DFT results

cyclic CH2CH2CH2CH2CH2 adsorbed on the Si-terminated HfSi(210) surface (lattice parameters b < c < a) | rev-vdW-DF2 | shortest bond from adsorbate C to surface Hf: 2.75 Å | shortest bond from adsorbate H to surface Hf: 2.29 Å | longest C-C bond length within the adsorbate: 1.55 Å
adsorption structure of CF on bare, non-hydroxylated m-HfO2(-111), molecularly adsorbed at 0.76 per nm² | r²SCAN+rVV10 (remark: at best metastable, as a reacted form is lower in r2SCAN+rVV10; a bond of the surface opens) | shortest bond from adsorbate C to surface Hf: 2.25 Å | shortest bond from adsorbate C to surface O: 1.39 Å | largest change in C-F bond length on adsorption: 0.074 Å